crystal  system  functional  remark  quadrupole coupling C_Q of ¹⁷O [MHz]  field-gradient asymmetry η
amorphous InGaZnO4 of low density (4.75 g/cm³)  O atom (bonded to 3 In; 3.54 Å from the defect) at an O vacancy holding one H (charge +1; as H on metal; the missing O was bonded to 2 In and 1 Zn; nearest metals In at 2.1 Å, Zn at 2.5 Å, In at 2.6 Å, Zn at 2.9 Å and Zn at 3.7 Å)  r²SCAN  such values missed their lab check; a learned potential made the glass  5.76  0.41